DFT results

According to GGA-PBEsol, fluorite-type cobalt disilicide (under 3 GPa) has a length of lattice vector a of 5.285 Å, a mass density of 5.180 g cm⁻³, a mean nearest-neighbor separation of 2.288 Å, a shortest center-to-vertex distance in the Si coordination polyhedron of 2.288 Å, a maximum first-shell bond length around silicon of 2.288 Å and a volumetric strain of -1.483 %. Measurements on CoSi2 (fluorite, Fm-3m) at ambient pressure find a = 5.36 Å (298 K) and a density of 4.94 g/cm³ (pycnometry).
At the GGA-PBEsol level, KLaRu2O6 (P4/mmm) shows a length of lattice vector a of 3.950 Å, a unit-cell parameter c of 7.640 Å, a mass density of 6.635 g cm⁻³, a mean nearest-neighbor separation of 2.091 Å, a shortest center-to-vertex distance in the K coordination polyhedron of 2.793 Å and a maximum first-shell bond length around potassium of 2.906 Å.
At the GGA-PBE level, Co4HfZrSi4 (C2/m) (uniaxial strain ε = +1.5% along [001]) shows a length of lattice vector a of 10.35 Å, a lattice parameter b of 3.724 Å, a unit-cell parameter c of 7.593 Å, a mass density of 7.537 g cm⁻³, a mean nearest-neighbor separation of 2.376 Å and a shortest center-to-vertex distance in the Si coordination polyhedron of 2.239 Å.
According to r²SCAN, Sr2HfRuO6 (C2/m) (+3% biaxial strain in the (001) plane) has a length of lattice vector a of 10.09 Å, a lattice parameter b of 5.823 Å, a unit-cell parameter c of 5.637 Å, a mass density of 6.899 g cm⁻³, a mean nearest-neighbor separation of 2.127 Å and a shortest center-to-vertex distance in the Sr coordination polyhedron of 2.581 Å.
According to GGA-PBEsol, CsO3Br (R3m) has a length of lattice vector a of 6.427 Å, a unit-cell parameter c of 8.241 Å, a mass density of 4.407 g cm⁻³ and a mean nearest-neighbor separation of 1.987 Å. As measured, it has a = 6.47, c = 8.18 Å (G0_7 type).
At the r²SCAN level, NiAs-type nickel bismuthide shows a length of lattice vector a of 4.122 Å, a unit-cell parameter c of 5.232 Å, a mass density of 11.55 g cm⁻³, a mean nearest-neighbor separation of 2.666 Å, a shortest center-to-vertex distance in the Ni coordination polyhedron of 2.616 Å and a maximum first-shell bond length around nickel of 2.716 Å. When it is measured, a = 4.07, c = 5.34 Å (NiAs type, 55 at% Ni).
At the GGA-PBEsol level, In2AlGaO6 (R3) shows a length of lattice vector a of 5.236 Å, a unit-cell parameter c of 13.76 Å, a mass density of 6.440 g cm⁻³ and a mean nearest-neighbor separation of 1.977 Å.
At the GGA-PBE level, Co3Ni5Si8 (Pm) (uniaxial strain ε = -1% along [001]) shows a length of lattice vector a of 5.211 Å, a lattice parameter b of 3.217 Å, a unit-cell parameter c of 11.47 Å, a mass density of 6.000 g cm⁻³, a mean nearest-neighbor separation of 2.279 Å and a shortest center-to-vertex distance in the Co coordination polyhedron of 2.253 Å.